{"compound": "Ra₂Ba₄Er₃Pa₃O₁₈", "space_group": "C2/m, no. 12", "method": "r2SCAN meta-GGA", "average volume per atom [Å³ per atom]": 17}
{"compound": "Si", "space_group": "Ia3̄, no. 206", "system": "(110) surface", "measured": "Si (Fd-3m): surface energy 1.81 J/m² (single crystal, (110) face, double cantilever beam)", "method": "r2SCAN meta-GGA", "remark": "perhaps lowered by a distortion", "specific surface energy [J/m²]": 1.2}